First-principles data

Q: What does BEEF-vdW give for the (100) surface of ScGaAl (Pnma) (9.9 Å film)?
A: The density of states within about 0.2 eV of the Fermi energy is 0.795 states/eV per atom.

Q: What does DFT (r2SCAN) give for the (10-10) surface plane of hexagonal Ga3Rh2RuSc3 (P-62m) (thickness t = 6.3 Å)?
A: The density of states within about 0.2 eV of the Fermi energy is 0.603 states/eV per atom.

Q: What does MS-PBEl give for a two-dimensional (2D) nanosheet of orthorhombic MoNbS4 (Pmmn) (1 layer thick)?
A: The density of states within about 0.2 eV of the Fermi energy is 0.434 states/eV per atom.

Task: estimate the OFR2 result for the (110) surface plane of monoclinic Sn6Au3NiPd2 (C2/m) (thickness t = 8.1 Å).
Answer: density of states within about 0.2 eV of the Fermi energy 0.543 states/eV per atom

Task: estimate the DFT (r2SCAN) result for the (010) surface plane of orthorhombic PdIrSi2 (Pmc2_1) (thickness t = 18.2 Å).
Answer: density of states within about 0.2 eV of the Fermi energy 0.205 states/eV per atom

Q: What does DFT-PBEsol give for tetragonal Au3BaGe (I4mm)?
A: The density of states within about 0.2 eV of the Fermi energy is 0.403 states/eV per atom.

Q: What does DFT (r2SCAN) give for the (10-11) surface of Zr5C4 (R-3m) (8.6 Å film)?
A: The density of states within about 0.2 eV of the Fermi energy is 0.612 states/eV per atom.

Q: What does r2SCAN+rVV10 give for the (101) surface plane of tetragonal Ga2Ni4Sr (I4/mcm) (thickness t = 5.2 Å)?
A: The density of states within about 0.2 eV of the Fermi energy is 0.786 states/eV per atom.

Q: What does DFT (r2SCAN) give for the (001) surface plane of tetragonal ZnPd4Ti4 (I4/mmm) (thickness t = 3.8 Å)?
A: The density of states within about 0.2 eV of the Fermi energy is 1.206 states/eV per atom.

Task: estimate the WC result for the (001) surface plane of tetragonal GaMg8 (I4/mmm) (thickness t = 6.6 Å).
Answer: density of states within about 0.2 eV of the Fermi energy 0.562 states/eV per atom

Task: estimate the DFT (LDA) result for the (101) surface plane of tetragonal Ni4Sc5Mg (P4/mmm) (thickness t = 12.4 Å).
Answer: density of states within about 0.2 eV of the Fermi energy 0.847 states/eV per atom

Task: estimate the hybrid DFT (HSE06) result for a (001) film of RhPt2 (about 12 Å thick, with Ir for the outermost Pt).
Answer: density of states within about 0.2 eV of the Fermi energy 1.186 states/eV per atom

Q: What does hybrid DFT (HSE06) give for a (11-20)-cut slab of AlCu2Ba (slab thickness of about 13 Å, surface indexed in the ordered cell) (remark: doubtful)?
A: The density of states within about 0.2 eV of the Fermi energy is 0.603 states/eV per atom.

Q: What does DFT (r2SCAN) give for the (001) surface of TiVSi4 (C2/m) (21.2 Å film)?
A: The density of states within about 0.2 eV of the Fermi energy is 0.389 states/eV per atom.

Task: estimate the hybrid DFT (HSE06) result for tetragonal Au2Y (I4/mmm).
Answer: density of states within about 0.2 eV of the Fermi energy 0.298 states/eV per atom and mean magnitude of the group velocity on the Fermi surface 7.603 10⁵ m/s

Q: What does DFT (LDA) give for a (0001)-cut slab of Au2Pt3 (t_film ≈ 12 Å, surface ∥ parent {111}_cubic)?
A: The density of states within about 0.2 eV of the Fermi energy is 1.140 states/eV per atom.